Simulation summary

* adsorbate-free Al(111), N atom (bonded to 2 C, and to Al of the surface; one of 2 alike) of intact adsorbed Sn(NMe2)4, coverage 0.91 per nm²: RPBE ΔSCF on r²SCAN+rVV10 geometries (remark: not checked against measurements; partly dissociated, with a bond stretched by over 18%; at best metastable, as a reacted form is lower) vacuum-referenced N 1s binding-energy shift (using the adsorbate-free surface work function) relative to N bonded to 2 C and Sn in gaseous Sn(NMe2)4 -1.36 eV
* W (space group Im-3m, #229), solute element Ag at the (110)-oriented free surface, unreconstructed, with the step along [1-11], on the vicinal (5 4 -1) surface with terraces 11.6 Å wide, one Ag per 8.2 Å of step, relative to Ag in place of a top-layer W atom in the terrace's middle: r²SCAN+rVV10 on rescaled PBEsol geometries (remark: not checked against measurements) site energy for substitution of a step-edge W atom -0.54 eV, relative energy of the solute on a first-layer W lattice site at the base of the step 0.95 eV, E_site (solute adatom attached to the step, μ_W = E_bulk per atom) -0.95 eV, terrace adatom site energy E_site (bulk reference for the extra host W atom) -0.56 eV
* CTi (space group Fm-3m, #225), rhodium-on-titanium substitution, rich limits set by the pure elements or spontaneous vacancies, ignoring other compounds: r²SCAN (remark: not checked against measurements) dissolution energy of Rh from bulk Rh (Ti-rich) 2.57 eV, dissolution energy of Rh from bulk Rh (C-rich) 1.77 eV
* monolayer SnSe2 on a polar monolayer of CuBiP2Se6, √3×√3 on 1×1 cells, rotated by 30°, the polar layer strained to fit, as the polar layer's dipole switches from away from SnSe2 to toward it: optB86b-vdW (remark: not checked against measurements) variation of the out-of-plane electrostatic potential step Δφ (upper vacuum minus lower vacuum) 0.556 V, change in the atom-averaged electrostatic potential difference V(SnSe2) − V(polar layer) 0.269 V
* OZn (space group P6_3mc, #186), vacancy on the Zn sublattice at a threading edge dislocation (Burgers vector a), Burgers vector 1/3⟨11-20⟩, line along [0001], glide plane (1-100), core structure: 8 ring, one defect per 10.4 Å of line: dielectric-dependent r²SCAN hybrid on r²SCAN geometries (remark: the same calculation in r2SCAN missed its lab check in Si; the core shifts or is rebuilt, so it depends on the defects' spacing) Eb to the dislocation (Eb > 0 attractive), EF at midgap, q_core = -1, q_bulk = -2 2.47 eV
* Ge, complex of a substitutional indium atom and a lithium interstitial, at the measured lattice, charge 0, atom: In with 4 Ge at 2.51 to 2.60 Å and 1 Li at 2.59 Å, part of the defect: r²SCAN ground-state Bader charge of In 0.27 e
* shorted metal-ferroelectric-metal structure of Pca2_1 Hf0.5Zr0.5O2(001) with W(110) as top and bottom electrodes, 8 cation planes thick, ordered alloy, bcc W strained to fit the film, single domain, polarization counted from cubic fluorite, with Si in place of all the outermost cations at its top interface: RPBE on r²SCAN+rVV10 geometries (remark: not checked against measurements; an interface reacted) shift in the average of the top and bottom electron barriers on switching the polarization from down to up -0.51 eV
* a-In–Ga–Zn–O with cation ratio In:Ga:Zn = 10:1:1, Zn atom (bonded to 4 O; 3.80 Å from the defect) at an O vacancy holding one H (charge +1; as H on metal; the missing O was bonded to 3 In and 1 Ga; nearest metals Ga at 1.8 Å, In at 2.2 Å, In at 2.5 Å, In at 2.8 Å and In at 3.6 Å): r²SCAN (remark: not checked against measurements; a learned potential made the glass; the structure isn't a minimum in HSE06; without the cell's charged background, about 0.2 eV higher per unit of positive charge; with the core hole its sign may differ) Zn 1s XPS binding energy shift (initial-state approximation) referenced to the mean of all Zn sites in the defect-free film 0.22 eV, Zn 1s binding energy shift without final-state effects, relative to the same atom in the absence of the defect -0.12 eV
* hydroxylated α-Al2O3(0001), with 15.3 bridging OH per nm², reaction O-H* + TiBr4 → O-TiBr3* + HBr (first ligand exchange), 1.37 nm² cell: HSE06-D3(BJ)//r²SCAN+rVV10 (remark: not checked against measurements) E_ads before reaction (negative = bound) -1.94 eV, final-state energy with the by-product desorbed, referenced to the isolated reactants -1.08 eV, reaction energy from separated reactants to separated products at the most favorable site found -1.72 eV, reaction energy from isolated reactants to adsorbed products (before desorption) -1.62 eV, gaseous product desorption energy 0.53 eV
* amorphous Si2N2O slab with 1.7 NH2/nm², 3.4 OH/nm² and 3.4 NH/nm² on its surface, C atom (in C2HF3O2; bonded to 3 F and C) of reacted CF3COOH (inserted into a surface Si-N bond), coverage 0.85 per nm²: r²SCAN+rVV10 (remark: one small patch, and a learned potential made the glass; the surface is metastable, as it has a lower form; other products may be lower) shortest C–F bond 1.33 angstrom, d_max(C–F) 1.35 angstrom, bond distance R(C–C) 1.58 angstrom, height relative to the topmost heavy atom of the surface before adsorption 0.9 angstrom
* vapor-phase conversion of Ni(C2H5)Cl and Zn(C2H5)2 into Ni(C2H5)2 and Zn(C2H5)Cl by exchange of ligands: PBE0-D3(BJ)//ωB97X-D3(BJ) (remark: not checked against measurements) ΔH_rxn at 298 K -39.3 kJ/mol
* a-In–Ga–Zn–O with cation ratio In:Ga:Zn = 1:3:6, O atom (bonded to 1 Ga and 3 Zn; 3.05 Å from the defect) at an O vacancy (charge 0; the missing O was bonded to 1 In, 1 Ga and 2 Zn; nearest metals Zn at 1.6 Å, Zn at 1.7 Å, In at 2.2 Å, Ga at 2.4 Å and Zn at 2.8 Å): r²SCAN (remark: not checked against measurements; a learned potential made the glass; with the core hole its sign may differ) O 1s XPS binding energy shift (initial-state approximation) referenced to the mean of all O sites in the defect-free film -0.23 eV, O 1s binding energy shift without final-state effects, relative to the same atom in the absence of the defect -0.01 eV
* (Mg, Ti)-codoped w-AlN with Mg on 8.33% and Ti on 8.33% of cation sites, (0001) film at +2% biaxial strain, one quasi-random Al40Mg4Ti4N48 cell, uniform polarization reversal through the layered hexagonal structure: r²SCAN+rVV10 volume per cation site (TS) 19.22 Å^3, c/a ratio at the transition state 1.342, calculated band-gap energy (at the transition state) 1.35 eV
* gas-phase dissociative electron attachment e⁻ + Ge(NH2)(dmamp) → Ge(dmamp) + NH2⁻, dmamp: 1-dimethylamino-2-methyl-2-propoxo: B2GP-PLYP-D3(BJ)//ωB97X-D3(BJ) (remark: not checked against measurements) 0 K thermochemical threshold energy 2.84 eV
* AlF3 in the amorphous phase, ligand transfer F* + Hacac → acac* + HF, which hands acac to a top Al atom (originally bonded to 5 F), 1.39 nm² cell: ωB97M-V//r²SCAN+rVV10 (remark: r2SCAN+rVV10 missed its lab check on barriers; a higher saddle may lie on the way; a lower path may exist; one site of one small amorphous model; the barrier may be largely the molecule's release from another site) ΔE‡ relative to the adsorbed state 1.64 eV, relative energy of the transition state, with the separated reactants as zero -0.55 eV, ETS − E_products(ads) 0.50 eV
* ZnTe (F-43m) with As replacing 1.56% of the Te atoms (2.8×10²⁰ cm⁻³), periodic array of neutral dopants, at the undoped r2SCAN+rVV10 lattice, no spin-orbit coupling: r²SCAN (remark: not checked against measurements) EV − EF (undoped host with the same number of holes in jellium) 0.102 eV
* Rh(acac)(cod) adsorbed on Rh(211) precovered with 11.2 B per nm², 1.78 nm² cell, acac: acetylacetonate, cod: 1,5-cyclooctadiene: rev-vdW-DF2 (remark: this method missed its lab check on clean surfaces; the surface itself rearranges; the clean surface was searched harder than the layer; it binds differently on the clean surface) change in E_ads with respect to the pristine surface (positive = less strongly bound) 0.52 eV
* polar-face SiO2/4H-SiC interface model 4, regular C-C bond with added 2 F (charge +1; spin moment 1 μB; 0.1 Å into the 4H-SiC from the interface at the Si face (0001) of 4H-SiC; nearest its centre are F at 1.3 Å, C at 1.4 Å and C at 1.7 Å) in a stack: PBEsol on HSE06 geometries (remark: atoms' shifts narrowly missed their lab check; one small model of the interface; the passivant doesn't stay bonded at the defect; a bond of the stack has broken; the named bond stays whole, and another breaks) defect-induced O 1s XPS binding energy shift in the initial-state approximation for the one atom of the lower-valued of 2 types located 3.7 Å from the center of the defect 0.17 eV, initial-state ΔBE(O 1s) due to the defect (single atom, higher ΔBE of 2 site types 3.7 Å from defect center) 0.36 eV, initial-state contribution to the defect-induced Si 2p binding-energy shift of an atom 3.7 Å from the defect's center 0.75 eV, initial-state contribution to the defect-induced C 1s binding-energy shift of an atom 3.9 Å from the defect's center 0.45 eV, initial-state contribution to the defect-induced C 1s binding-energy shift of an atom 4.0 Å from the defect's center 0.45 eV, initial-state contribution to the defect-induced Si 2p binding-energy shift of an atom 4.0 Å from the defect's center 0.74 eV
* surface reaction cyclo[CCHCHCHCHCH]* → CHCHCHCHCHC* over the Al/Ru-terminated (110) plane of RuAl: harmonic transition-state theory on rev-vdW-DF2 (remark: this method missed its lab check on barriers) log₁₀ of the forward rate constant kf (s⁻¹) at 200 °C 7.5, log₁₀ of the forward rate constant kf (s⁻¹) at 300 °C 8.5, log₁₀ of the forward rate constant kf (s⁻¹) at 400 °C 9.2, 300 °C reverse rate constant, log10(k/s⁻¹) 7.4
* rutile O2Ti (space group P4_2/mnm, #136), palladium-on-titanium substitution, charge +2, spin 1, about Cs symmetry, nucleus: O with 3 Ti at 1.91 to 2.10 Å, 2.7 Å from the atom with the most spin: HSE (remark: a lower, rearranged state exists) ¹⁷O isotropic hyperfine coupling constant -6.54 MHz, anisotropic ¹⁷O hyperfine coupling constant b (A∥ = a + 2b) 3.06 MHz, CQ(¹⁷O) -1.91 MHz, quadrupolar asymmetry parameter ηQ 0.87, local spin population from Voronoi analysis 0.066 electrons, l = 0 projected spin population in the atom's PAW sphere 0.002 electrons
* formation of [Cd(C3H2O4)2(H2O)3]²⁻ from [Cd(C3H2O4)(H2O)6] and C3H2O4²⁻ with release of 3 H2O in aqueous solution, ligand, in any protonation state: malonate: ωB97M-V/SMD//B3LYP-D4 with no outer waters (remark: this method missed its lab check; the method's mean absolute error on like measurements is 9.3 log units) log10 K_assoc at T = 25 °C 9.9, ΔrG° at 25 °C -56.7 kJ/mol
* reaction Zr(CH3CH(CH2)CH3)Cp2Cl* → ZrCp2Cl* + CH3CH(CH2)CH3* on Al-terminated D023-ZrAl3(110): rev-vdW-DF2 (remark: the saddle is mainly another motion than the bond's breaking) dTS(Zr-C), breaking bond 2.75 angstrom, magnitude of the imaginary vibrational wavenumber at the saddle point, slab kept rigid 27 cm^-1, Q_ads^TS (Bader, net) -0.56 e, ΔE_ZPE‡ for the forward reaction -0.02 eV
* IrO2 (space group P42/mnm), S trapped at a vacancy of O, S next to 3 Ir and 1 O, including the vacancy's formation, S taken from S2 gas, removed O referred to the pure element: PBEsol on rescaled r²SCAN geometries (remark: not checked against measurements) solution energy E_sol excluding zero-point energy 1.68 eV, dissolution energy with r2SCAN zero-point correction 1.75 eV
* HfO2 (space group Pca21), W on Hf's site, net spin 0 μB at charge -4 and 1 μB at charge -5: r²SCAN (remark: one charge is never the lowest (negative U); an unsure charge correction; one charge would lose its carrier to a band; from an extrapolated curve; such barriers missed their lab check, and real ones can be far lower) ΔEb for e⁻ capture (Marcus), initial charge state -4 0.24 eV